formula; symmetry; system; functional; remark; result
RuLiN; P63mc; (0001) biaxial strain, ε∥ = +2.4%, ε⊥ = 0; PBE; -; lowest ω_opt(Γ) (< 0 if imaginary) 50.13 cm-1
SnHgLu; F-43m; -; optB88-vdW; -; ΔHf -0.31 eV atom⁻¹
ZnBeS2; I-42d; -; SevenNet-0 (machine-learned potential); -; "arithmetic mean of the Voigt and Reuss shear moduli 38.41 GPa; isotropic Young's modulus in the Voigt–Reuss–Hill (VRH) scheme 98.60 GPa; C11 112.2 GPa; C12 58.99 GPa; C13 58.25 GPa; C33 108.3 GPa"
NbW2Si6; C2/m; -; PET-OMat-S (machine-learned potential); without LO-TO splitting; highest Γ-point phonon frequency 413 cm-1